First-principles data

We ran DFT-PBE on TaBiPb₂O₆ (Amm2) (+1.6% biaxial strain in the (001) plane) and found that its hole effective mass (harmonic mean over directions) is 0.634 m_0, its ΔE vs. the undeformed cell is 3.035 meV atom⁻¹ and its direction-averaged in-plane stress σip (positive for tension) is 1.693 GPa.

We ran DFT-PBEsol on Zr₂AlAuO₆ (Pmm2) (remark: doubtful) and found that its hole effective mass (harmonic mean over directions) is 0.739 m_0.

We ran revTPSS on La₃Si₂N₃O₄ (Immm) (+2.25% biaxial strain in the (001) plane, other dimensions held) and found that its hole effective mass (harmonic mean over directions) is 0.927 m_0.

We ran DFT-r2SCAN on ordered Hf₀.₂₅Zr₀.₇₅O₂ (Pmmm) (remark: doubtful) and found that its hole effective mass (harmonic mean over directions) is 0.709 m_0.

We ran DFT-r2SCAN on Ti₃SrCa₂O₉ (Amm2) and found that its hole effective mass (harmonic mean over directions) is 1.218 m_0.

We ran DFT-r2SCAN on a sheet of PtTe2 (+2.25% uniaxial strain along a shortest lattice vector, other dimensions held) and found that its hole effective mass (harmonic mean over directions) is 0.468 m_0, its ΔE vs. the undeformed cell is 4.813 meV atom⁻¹ and its 2D uniaxial stress σ (positive in tension) is 1.642 N/m.

We ran DFT-PBEsol on InGaC3N6 (R3c) and found that its hole effective mass (harmonic mean over directions) is 1.894 m_0.

We ran PBE+D3(BJ) on AlB₃N₄ (Imm2) (at 0.5 GPa) (remark: doubtful) and found that its hole effective mass (harmonic mean over directions) is 1.107 m_0.

We ran DFT-PBE on SnCdO₃ (Pnma) (+0.75% uniaxial strain along [010]) and found that its hole effective mass (harmonic mean over directions) is 2.082 m_0, its ΔE vs. the undeformed cell is 0.347 meV atom⁻¹ and its σ_uniaxial (tensile > 0) is 1.367 GPa.

We ran DFT-PBE on delafossite AgLuO₂ (R3̄m) (remark: doubtful) and found that its hole effective mass (harmonic mean over directions) is 0.739 m_0.

When SnTi₂Pb₃O₉ (Pm) is calculated with LAK (remark: doubtful), the hole effective mass (harmonic mean over directions) is 0.684 m_0.

We ran DFT-r2SCAN on InKF₄ (I4̄m2) (remark: doubtful) and found that its hole effective mass (harmonic mean over directions) is 4.582 m_0.

We ran PBE+D3(BJ) on MgHgSe2 (R3m) (at 4.5 GPa) (remark: doubtful: the cell isn't fully relaxed) and found that its hole effective mass (harmonic mean over directions) is 0.147 m_0.

When ZnSr₂N₂ (I4/mmm) (+2% biaxial strain in the (100) plane, other dimensions held) is calculated with GLLB-SC (remark: doubtful), the hole effective mass (harmonic mean over directions) is 1.140 m_0.

When ordered HfS₁.₅Se₀.₅ (P3m1) (+1.5% biaxial strain in the (0001) plane) is calculated with DFT-PBE, the hole effective mass (harmonic mean over directions) is 0.313 m_0.

When Sn4S5Se3 (R3m) is calculated with GLLB-SC (remark: doubtful), the hole effective mass (harmonic mean over directions) is 1.379 m_0.

We ran DFT-PBE on rock-salt RbF (Fm-3m) (-1% biaxial strain in the (110) plane) (remark: doubtful) and found that its hole effective mass (harmonic mean over directions) is 3.247 m_0.

We ran PBE+D3(BJ) on CrBr₂ (P1̄) (+0.5% biaxial strain in the (001) plane) and found that its hole effective mass (harmonic mean over directions) is 2.226 m_0, its maximum spin magnetic moment on a single atom is 3.387 μ_B, its ΔE vs. the undeformed cell is 0.121 meV atom⁻¹ and its direction-averaged in-plane stress σip (positive for tension) is 0.286 GPa.

When Ge₂Sc₂S₂Te₃ (Cm) is calculated with DFT-r2SCAN, the hole effective mass (harmonic mean over directions) is 0.356 m_0.

When ScIn₅N₆ (R3) (on the lattice of In5AlN6) is calculated with DFT-PBEsol, the hole effective mass (harmonic mean over directions) is 0.349 m_0.

When Ge₅Si₉ (R3m) (+1.5% uniaxial strain along [0001]) is calculated with DFT (LDA), the hole effective mass (harmonic mean over directions) is 0.154 m_0, the ΔE vs. the undeformed cell is 2.485 meV atom⁻¹ and the σ_uniaxial (tensile > 0) is 2.534 GPa.

We ran DFT-PBEsol on TlAgSe (Pnma) and found that its hole effective mass (harmonic mean over directions) is 0.613 m_0, its Voigt–Reuss–Hill shear modulus is 14.28 GPa, its Hill Young's modulus EH is 39.36 GPa, its Poisson's ratio (Voigt–Reuss–Hill average) is 0.378 and its longitudinal wave speed cL in a polycrystal is 2.802 km s⁻¹.

When TaScO₄ (P1̄) is calculated with LAK (remark: doubtful), the hole effective mass (harmonic mean over directions) is 4.066 m_0.

When Al₂In₄P₅Sb (Pm) (-4.5% uniaxial strain along [001]) is calculated with PBE+D3(BJ), the hole effective mass (harmonic mean over directions) is 0.198 m_0, the ΔE vs. the undeformed cell is 17.05 meV atom⁻¹ and the σ_uniaxial (tensile > 0) is -4.745 GPa.

Measurements on unstrained CdSe (P63mc) find a hole mass of 0.6 m_e (density-of-states). When wurtzite CdSe (P6₃mc) (+2.4% biaxial strain in the (0001) plane, other dimensions held) is calculated with PBE+D3(BJ), the hole effective mass (harmonic mean over directions) is 0.177 m_0, the ΔE vs. the undeformed cell is 10.50 meV atom⁻¹ and the direction-averaged in-plane stress σip (positive for tension) is 2.470 GPa.

We ran DFT (LDA) on WMoS2Se2 (Pm) (-1.5% biaxial strain in the (001) plane) and found that its hole effective mass (harmonic mean over directions) is 0.850 m_0.

We ran DFT-PBE on BaSrZr2O6 (P4/mmm) (-0.8% uniaxial strain along [100]) (remark: doubtful) and found that its hole effective mass (harmonic mean over directions) is 1.192 m_0.

When Ga3AlP4 (P3m1) (-2% uniaxial strain along [0001]) is calculated with DFT (LDA), the hole effective mass (harmonic mean over directions) is 0.268 m_0, the ΔE vs. the undeformed cell is 4.466 meV atom⁻¹ and the σ_uniaxial (tensile > 0) is -3.558 GPa.

We ran DFT-PBE on a freestanding sheet of BN and found that its hole effective mass (harmonic mean over directions) is 0.645 m_0.

When a freestanding sheet of ordered In₀.₅Ga₀.₅Se₀.₅Te₀.₅ (+2.4% biaxial strain in its plane) is calculated with DFT-PBEsol, the hole effective mass (harmonic mean over directions) is 0.200 m_0, the ΔE vs. the undeformed cell is 7.778 meV atom⁻¹ and the average in-plane stress (tensile positive) is 1.439 N/m.

We ran DFT-PBE on AgCu5I6 (Pm) (-0.75% uniaxial strain along [010]) and found that its hole effective mass (harmonic mean over directions) is 0.435 m_0, its ΔE vs. the undeformed cell is 0.207 meV atom⁻¹ and its σ_uniaxial (tensile > 0) is -0.275 GPa.

When ZrSiC₂ (P3m1) is calculated with DFT-PBEsol, the hole effective mass (harmonic mean over directions) is 0.734 m_0.